[DFT-PBEsol] Hf₈Ti₄Os₃Ru [No. 139]: electronic density of states near the Fermi level (within about 0.4 eV) = 1.137 states/eV per atom
[DFT-PBEsol] Ba₂Rh₅Ge₄ [No. 69], Vac_Ge⁰ defect, 33-site supercell: electronic density of states near the Fermi level (within about 0.4 eV) = 0.395 states/eV per atom
[DFT-PBEsol] U₂PtC₂ [No. 139], Zr_U defect, substituted fraction x = 1/10: electronic density of states near the Fermi level (within about 0.4 eV) = 1.613 states/eV per atom, spin polarisation in the vicinity of the Fermi level = 47.63 %, cell spin magnetic moment = 9.269 μB, maximum atom-resolved spin moment = 0.845 μB
[DFT-HSE06] La₃Cu [No. 44], La_Cu⁰ defect, 36-site supercell: electronic density of states near the Fermi level (within about 0.4 eV) = 0.901 states/eV per atom
[DFT-r2SCAN] Li₂WF₆ [No. 162], Wᵢ⁰ defect, 27-site supercell (remark: doubtful: the average over energy may be far from the value at the Fermi level itself, and can even change the other way): electronic density of states near the Fermi level (within about 0.4 eV) = 0.500 states/eV per atom
[AM05] TaWB₂ [No. 6]: electronic density of states near the Fermi level (within about 0.4 eV) = 0.332 states/eV per atom
[DFT-PBEsol] AgInS2 [Pmn21], As substituting for S (next to 1 Ag and 3 In), 1 in 16: electronic density of states near the Fermi level (within about 0.4 eV) = 0.159 states/eV per atom
[vdW-DF] CrMoFe [Cmmm]: electronic density of states near the Fermi level (within about 0.4 eV) = 0.832 states/eV per atom, spin polarisation in the vicinity of the Fermi level = 4.06 %, maximum atom-resolved spin moment = 2.277 μB
[vdW-DF-C09] La8Si7Ge [Cm]: electronic density of states near the Fermi level (within about 0.4 eV) = 0.807 states/eV per atom
[DFT-HSE06] YRhAl₄Ge₂ [No. 166], Ni_Rh defect, substituted fraction x = 1/4: electronic density of states near the Fermi level (within about 0.4 eV) = 0.204 states/eV per atom
[r²SCAN+SOC] θ-tantalum nitride: electronic density of states near the Fermi level (within about 0.4 eV) = 0.030 states/eV per atom
[optB88-vdW] CaCuSb [P63/mmc], neutral Cu vacancy, 24-atom cell: electronic density of states near the Fermi level (within about 0.4 eV) = 0.203 states/eV per atom
[r²SCAN+rVV10] RbWCl₆ [No. 166], Ta_W defect, substituted fraction x = 1/4 (remark: doubtful: the cells may be in different spin or electronic states, so their differences needn't come from the stated change): electronic density of states near the Fermi level (within about 0.4 eV) = 0.703 states/eV per atom
[DFT-PBEsol] pentatantalum trisilicide [No. 69], Ni_Si defect (9-fold site), substituted fraction x = 1/12: electronic density of states near the Fermi level (within about 0.4 eV) = 0.327 states/eV per atom
[DFT-PBEsol] α-tantalum hemicarbide, Ga_Ta defect, substituted fraction x = 1/18: electronic density of states near the Fermi level (within about 0.4 eV) = 0.315 states/eV per atom
[DFT-HSE06] Mg₅GaSn [No. 123]: electronic density of states near the Fermi level (within about 0.4 eV) = 0.253 states/eV per atom